Calculations on MoCl5⁻ formation through loss of neutral OH in DEA to gaseous MoCl5(OH) with ωB97M-V//ωB97X-D3(BJ) (remark: not checked against measurements; far from the other functionals) yield a thermochemical threshold at 0 K of -2.70 eV.
With PBE0-D3(BJ)//ωB97X-D3(BJ), we obtain for the reaction CuCl(CO)(g) + e⁻ → CuCl⁺(g) + CO(g) + 2e⁻ (remark: not checked against measurements) a thermochemical threshold at 0 K of 11.77 eV.
Calculations on the gas-phase ion-pair formation e⁻ + BCl2(OiPr) → BCl2⁻ + OiPr⁺ (rearranged) + e⁻ with B2GP-PLYP-D3(BJ)//ωB97X-D3(BJ) (remark: not checked against measurements) yield a thermochemical threshold at 0 K of 10.27 eV.
With ωB97M-V//ωB97X-D3(BJ), we obtain for the gas-phase dissociative ionization e⁻ + GaMe(SMe) → GaMe + SMe⁺ + 2 e⁻ (remark: not checked against measurements) a thermochemical threshold at 0 K of 10.93 eV.